Computed values

KMg4SbBi2 [No. 123], uniaxial strain ε = +0.8% along [001] by LAK => energy relative to the unstrained structure 0.195 meV/atom, σ (uniaxial, tension positive) 0.276 GPa
ordered PbS0.25Se0.5Te0.25 [No. 123], (001) biaxial strain, ε = -0.5% by PET-MAD-S 1.6 (machine-learned potential) => energy relative to the unstrained structure 0.574 meV/atom, average in-plane stress (σ_xx + σ_yy)/2 (tensile > 0) -0.615 GPa
Ag2ZrCl6 [R-3], +1% biaxial strain in the (0001) plane by r2SCAN+D3(BJ) => energy relative to the unstrained structure 0.563 meV/atom, average in-plane stress (σ_xx + σ_yy)/2 (tensile > 0) 0.367 GPa
zinc blende InP, (110) biaxial strain, ε = -2.25% by r²SCAN => energy relative to the unstrained structure 11.26 meV/atom, average in-plane stress (σ_xx + σ_yy)/2 (tensile > 0) -3.124 GPa
FeB-type MnB, (100) biaxial strain, ε = +1% by PET-OMat-S (machine-learned potential) => energy relative to the unstrained structure 2.769 meV/atom, average in-plane stress (σ_xx + σ_yy)/2 (tensile > 0) 5.362 GPa
WN2 [No. 187], +2.4% (10-10) biaxial strain, out-of-plane dimension fixed by r²SCAN => energy relative to the unstrained structure 32.92 meV/atom, average in-plane stress (σ_xx + σ_yy)/2 (tensile > 0) 21.79 GPa
10H-ZnS, (0001) biaxial strain, ε = -1.6% by Stillinger-Weber (force field) => energy relative to the unstrained structure 3.944 meV/atom, average in-plane stress (σ_xx + σ_yy)/2 (tensile > 0) -2.236 GPa
Cd2Zn3Se3Te2 [R3m], +0.5% biaxial strain in the (11-20) plane by PET-OMat-S (machine-learned potential) => energy relative to the unstrained structure 0.347 meV/atom, average in-plane stress (σ_xx + σ_yy)/2 (tensile > 0) 0.397 GPa
MgLu2GeO6 [R3], -2.4% biaxial strain in the (0001) plane by r2SCAN+SOC => energy relative to the unstrained structure 16.55 meV/atom, average in-plane stress (σ_xx + σ_yy)/2 (tensile > 0) -10.19 GPa
CsK2TlCl4 [No. 10], +2.4% (001) biaxial strain, out-of-plane dimension fixed by OFR2 => energy relative to the unstrained structure 3.832 meV/atom, average in-plane stress (σ_xx + σ_yy)/2 (tensile > 0) 0.910 GPa
ordered Sc0.75In0.25N [No. 65], (001) biaxial strain, ε = +4.5% by GGA-PBEsol => energy relative to the unstrained structure 59.76 meV/atom, average in-plane stress (σ_xx + σ_yy)/2 (tensile > 0) 17.35 GPa
Ti4NbCo [No. 123], shear strain of +2.25% between the [001] and [100] directions by MACE-MPA-0 (machine-learned potential) (remark: doubtful: it relaxed to a cell whose proportions differ from the given one's by over 8%) => energy relative to the unstrained structure 0.739 meV/atom, tangential stress 0.664 GPa
ZnMg3S3Se [R3m], +1% biaxial strain in the (11-20) plane by r²SCAN => energy relative to the unstrained structure 1.505 meV/atom, average in-plane stress (σ_xx + σ_yy)/2 (tensile > 0) 1.059 GPa
Al2B3N5 [No. 160], -2.25% (0001) biaxial strain, out-of-plane dimension fixed by GGA-PBEsol => energy relative to the unstrained structure 17.32 meV/atom, average in-plane stress (σ_xx + σ_yy)/2 (tensile > 0) -16.91 GPa
ordered ScSi0.5Ge0.5 [No. 38], shear strain of +1.12% between the [010] and [001] directions by PET-OMAD-S (machine-learned potential) => energy relative to the unstrained structure 0.379 meV/atom, tangential stress 0.601 GPa
ordered Si0.5Ge0.5 [No. 95], uniaxial strain ε = +1.2% along [001] by GGA-PBEsol => energy relative to the unstrained structure 1.038 meV/atom, σ (uniaxial, tension positive) 1.319 GPa